HSE06+BSE run on C3H5N9 (space group P-1, #2), +1% (001) biaxial strain finished: binding energy E_b of the lowest-energy direct exciton = 1.660 eV, excitation energy of the lowest-lying bright excitonic state = 3.622 eV, index of refraction n at a wavelength of 589 nm accounting for electron-hole attraction = 1.769